DFT results

With PBEsol, we obtain for monoclinic Au6Pd3Mn2 (C2/m, no. 12) a smallest interatomic separation of 2.776 Å.

With r2SCAN, we obtain for monoclinic Pd5S2 (C2/c, no. 15) a smallest interatomic separation of 2.326 Å.

Calculations on monoclinic Sn2Mg2GeO8 (C2/m, no. 12) with HSE06 yield a smallest interatomic separation of 1.865 Å.

With HSE06, we obtain for monoclinic Ga2In2BAs5 (Cm, no. 8) a smallest interatomic separation of 2.091 Å.